Simulation summary

crystal	space group	system	theory	remark	classical capture barrier from the configuration-coordinate curves (electron capture at charge -3) [eV]	Marcus capture barrier (electron capture at charge -3) [eV]
monoclinic HfO2	P21/c	interstitial W, net spin 1 μB at charge -3 and 0 μB at charge -4	HISS	one charge is never the lowest (negative U); such barriers missed their lab check, and real ones can be far lower	0.18	0.09